Calculations on CsKHfO3 [Cc] with DFT (r2SCAN) yield a ρ of 5.60 g/cm3, a formation energy with respect to competing phases of 37 meV/atom and an energy of cohesion of 5.42 eV/atom.
Calculations on ThRhH6 [R-3m] with DFT-PBEsol yield a ρ of 8.59 g/cm3 and a total DOS at the Fermi energy of 0.23 per eV per atom.
With r²SCAN+rVV10, we obtain for orthorhombic Be1 H1 I1 [Pna21] a ρ of 3.89 g/cm3, a formation energy with respect to competing phases of 47 meV/atom and an energy of cohesion of 2.90 eV/atom.
With DFT (r2SCAN), we obtain for cubic Al1 Hf1 Mo2 [Fm-3m] a ρ of 9.90 g/cm3, an energy of cohesion of 5.21 eV/atom and a total DOS at the Fermi energy of 1.264 per eV per atom.
Calculations on orthorhombic H2 Ta1 [Pnma] with DFT (r2SCAN) yield a ρ of 13.12 g/cm3, a formation energy with respect to competing phases of 32 meV/atom and a total DOS at the Fermi energy of 0.24 per eV per atom.
Calculations on tetragonal Au2 Ca1 Si2 [I4/mmm] with DFT (r2SCAN) yield a ρ of 8.63 g/cm3, an energy of cohesion of 4.16 eV/atom and a total DOS at the Fermi energy of 0.26 per eV per atom.
Calculations on rocksalt LaAs with DFT (r2SCAN) yield a ρ of 5.96 g/cm3, a formation energy with respect to competing phases of -270 meV/atom and an energy of cohesion of 5.24 eV/atom. In experiments on it, the cohesive energy is 1039 kJ/mol (heats of formation).
With DFT (r2SCAN), we obtain for CaGa2SiO6 [C2] a ρ of 4.52 g/cm3, a formation energy with respect to competing phases of 14 meV/atom and an energy of cohesion of 5.63 eV/atom.
Calculations on cubic Al1 Pd1 Y2 [Fm-3m] with DFT (r2SCAN) yield a ρ of 5.65 g/cm3, an energy of cohesion of 4.59 eV/atom and a total DOS at the Fermi energy of 0.723 per eV per atom.
Calculations on triclinic Br2 Nb1 O2 [P-1] with r²SCAN+D4 yield a ρ of 4.59 g/cm3 and a formation energy with respect to competing phases of 22 meV/atom.
Calculations on RbCu2VS4 [Ama2] with r²SCAN+rVV10 yield a ρ of 3.67 g/cm3, a formation energy with respect to competing phases of -20 meV/atom and an energy of cohesion of 4.27 eV/atom.
Calculations on Cs3LaCu2Te4 [C2/m] with r²SCAN+rVV10 yield a ρ of 5.11 g/cm3, a formation energy with respect to competing phases of 8 meV/atom and an energy of cohesion of 3.62 eV/atom.
Calculations on monoclinic Ce1 O4 Ti1 [P21/c] with DFT (r2SCAN) yield a ρ of 5.79 g/cm3, a formation energy with respect to competing phases of 38 meV/atom and an energy of cohesion of 6.82 eV/atom.
Calculations on AuI [P-6m2] with DFT (r2SCAN) yield a ρ of 6.69 g/cm3, an energy of cohesion of 2.21 eV/atom and a total DOS at the Fermi energy of 0.026 per eV per atom. Experiment gives AuI (P42/ncm) a density of 8.25 g/cm³ (293 K, pycnometry) and a cohesive energy of 501 kJ/mol, or 2.6 eV per atom (heats of formation).
With DFT (r2SCAN), we obtain for cubic Nb3 Pd1 [Pm-3n] a ρ of 9.23 g/cm3, a formation energy with respect to competing phases of 19 meV/atom, an energy of cohesion of 6.01 eV/atom and a total DOS at the Fermi energy of 1.04 per eV per atom.
With r²SCAN+D3, we obtain for rhombohedral As2 Nb1 S2 [R3m] a ρ of 4.99 g/cm3, a formation energy with respect to competing phases of 13 meV/atom and a total DOS at the Fermi energy of 0.54 per eV per atom.
Calculations on monoclinic Ba3 I8 In2 [C2] with r²SCAN+rVV10 yield a ρ of 4.94 g/cm3, a formation energy with respect to competing phases of 49 meV/atom and an energy of cohesion of 3.38 eV/atom.
Calculations on Zr2Pb2C [P-3m1] with r²SCAN+rVV10 yield a ρ of 9.15 g/cm3, a formation energy with respect to competing phases of 149 meV/atom, an energy of cohesion of 5.68 eV/atom and a total DOS at the Fermi energy of 0.72 per eV per atom.
With DFT (r2SCAN), we obtain for NbC [P63/mmc] a ρ of 7.62 g/cm3, an energy of cohesion of 7.59 eV/atom and a total DOS at the Fermi energy of 0.353 per eV per atom. Experiment gives NbC (B1 (NaCl), Fm-3m) a density of 7.79 g/cm³. Experiment gives NbC (cubic, Fm-3m) a cohesive energy of 8.17 eV per atom (atomization energy from thermochemical data at 298 K).
With DFT (r2SCAN), we obtain for triclinic Al3 B1 S6 [P1] a ρ of 2.35 g/cm3, a formation energy with respect to competing phases of 60 meV/atom and an energy of cohesion of 4.47 eV/atom.
Calculations on Zr2CBr2 [P-3m1] with r²SCAN+rVV10 yield a ρ of 5.87 g/cm3, an energy of cohesion of 5.99 eV/atom and a total DOS at the Fermi energy of 0.23 per eV per atom.
Calculations on cubic Er1 In2 Pm1 [Fm-3m] with DFT (r2SCAN) yield a ρ of 8.39 g/cm3, a formation energy with respect to competing phases of 10 meV/atom and a total DOS at the Fermi energy of 0.49 per eV per atom.
Calculations on orthorhombic Ba1 I3 Na1 [Pnma] with DFT (r2SCAN) yield a ρ of 4.42 g/cm3, a formation energy with respect to competing phases of 7 meV/atom and an energy of cohesion of 3.22 eV/atom.
With r²SCAN+rVV10, we obtain for NaCl-type ThS a ρ of 9.45 g/cm3, a formation energy with respect to competing phases of -147 meV/atom, an energy of cohesion of 6.79 eV/atom and a total DOS at the Fermi energy of 0.62 per eV per atom. Measurements on it find a density of 9.57 g/cm³ (cubic, theoretical density) and a cohesive energy of 6.55 eV per atom (heat of atomization).